First-principles data

We ran HSE06 hybrid DFT on BiIn₁₂Sb₃O₂₈ in C2/m and found that its calculated VBM–CBM gap is 2.07 eV.
When the (111) surface of Sc2NiSi3 in Fmmm is calculated with r2SCAN meta-GGA, the r2SCAN E_ads(H₂, molecular) is -0.20 eV.
When CuNi(CN)₄ in Cmcm is calculated with r2SCAN+rVV10, the highest magnetic moment on any atom is 0.70 Bohr magnetons, the Js is 0.00 T and the energy of the lowest non-ferromagnetic order relative to the ferromagnetic state is -1 meV per magnetic atom.
We ran rev-vdW-DF2 on ScAlTe₃ in Cmc2₁ and found that its magnetic moment per atom is 0.00 Bohr magnetons per atom.
When the (210) NbCoB₂ surface in Pnma (spin-restricted) is calculated with DFT (PBEsol), the work function is 4.78 eV.
When Ca₃SbBO₃ in P6₃/mmc is calculated with G₀W₀@r2SCAN, before the exciton, the calculated G₀W₀ quasiparticle gap (excitonic effects neglected) is 3.65 eV.
When the (102) surface of NaLa20Ag3S32 in I-4 is calculated with r2SCAN meta-GGA, the surface energy is 0.68 J/m2.
When the (102) surface of LaMgNi2 in Pnma (no spin) is calculated with r2SCAN meta-GGA, the work function is 2.74 eV.
We ran the study of adsorption in HSE06 (starting from r2SCAN+rVV10's structures) on the (0001) SrSn₂P₂ surface in R-3m (remark: at this coverage) and found that its HSE06-calculated hydrogen adsorption energy ΔE_H is 1.19 eV.
We ran r2SCAN+rVV10 on Ca₂Ge in Fm-3m and found that its ρ_calc is 2.79 g/cm³, its ΔE vs. competing phases is 10 meV/atom and its cohesive energy per atom is 3.56 eV/atom.
When Y₃GaO₆ in Cmc2₁ is calculated with the study of doping limits (r2SCAN, against HSE06's band edges), the E_CBM − E_pin for n-type doping is 0.86 eV.
When Ba₃W₂O₉ in R-3c is calculated with r2SCAN meta-GGA, the magnetic moment per atom is 0.00 Bohr magnetons per atom.
When NaNd(SeO₄)₂ in P-1 is calculated with r2SCAN meta-GGA, the bulk modulus is 59 GPa.
When K₄IrO₅ in I4 is calculated with r2SCAN meta-GGA, the highest magnetic moment on any atom is 1.02 Bohr magnetons, the Js is 0.00 T and the energy of the lowest non-ferromagnetic order relative to the ferromagnetic state is -9 meV per magnetic atom.
We ran r2SCAN meta-GGA on HgRh2S4 in Fd-3m and found that its ρ_calc is 6.67 g/cm³, its ΔE vs. competing phases is -26 meV/atom and its cohesive energy per atom is 3.85 eV/atom.
We ran r2SCAN meta-GGA on La5In2Bi2 in Cmce and found that its formation energy from the elements is -0.90 eV/atom.